Calculated properties

amorphous In-Ga oxide (In:Ga = 3:1), O atom (bonded to 2 In and 1 Ga at 1.84 to 2.38 Å), defect-free, quenched sample 1 by r2SCAN with semicore states (remark: such values missed their lab check; a learned potential made the glass) => quadrupole coupling C_Q of ¹⁷O 5.22 MHz
reduced-density amorphous InGaZnO4 (ρ = 4.75 g cm⁻³), O atom (bonded to 1 In and 2 Ga at 1.86 to 2.16 Å), pristine structure from quench run 2 by LAK on r2SCAN geometries (remark: such values missed their lab check; a learned potential made the glass) => quadrupole coupling C_Q of ¹⁷O 4.63 MHz
amorphous InGaZnO_x (In/Ga/Zn molar ratio 1/2/1), O atom (bonded to 2 Ga and 1 Zn; 2.87 Å from the defect) at an O vacancy holding one H (charge -1; as H on metal; the missing O was bonded to 1 In, 2 Ga and 1 Zn; nearest metals Zn at 1.8 Å, In at 2.2 Å, Ga at 2.4 Å, Ga at 3.1 Å and Zn at 3.4 Å) by LAK on r2SCAN geometries (remark: such values missed their lab check; a learned potential made the glass; it may ionize in a larger cell; metals trap two of the electrons, and in HSE06 such forms are almost never as stable as charge +1) => quadrupole coupling C_Q of ¹⁷O 5.08 MHz
amorphous indium gallium oxide with an atomic In:Ga ratio of 1:5, O atom (bonded to 3 Ga at 1.82 to 2.04 Å), pristine structure from quench run 1 by DFT (r2SCAN) (remark: such values missed their lab check; a learned potential made the glass) => quadrupole coupling C_Q of ¹⁷O 5.76 MHz, field-gradient asymmetry η 0.45